Calculated properties

- the antiphase boundary on (1 2 1) with displacement vector 1/2[1 -1 1] in CsCl-type NiAl: PBEsol (remark: not checked against measurements) antiphase boundary (APB) energy 0.806 J/m2
- fault with a displacement of approximately [0.63 -0.63 0.5] that started as the 1/2[1 -1 1] antiphase boundary on the (1 1 0) plane of CsCl-type RuAl: PBEsol (remark: not checked against measurements; it slid to another displacement vector as it relaxed) antiphase boundary (APB) energy 0.595 J/m2
- the antiphase boundary on (3 1 0) with displacement vector 1/2[1 -1 1] in CsCl-type IrAl: RPBE (remark: not checked against measurements) antiphase boundary (APB) energy 1.824 J/m2